Calculated properties

A Si atom (bonded to 1 H at 1.50 Å, 1 O at 1.74 Å and 3 Si at 2.39 to 2.50 Å; bonded to the added H; 0.8 Å into the Si from the interface) at interstitial H (charge -1; at the interface) in a stack of structural model 2 of SiO2 on (001)-oriented Si was studied in r2SCAN ΔSCF on HSE06 geometries (remark: atoms' shifts narrowly missed their lab check; one small model of the interface; the frozen core made Si's shifts 12% too large in test molecules), where its Si 2p CLS vs. the same atom with the defect absent equals -0.77 eV.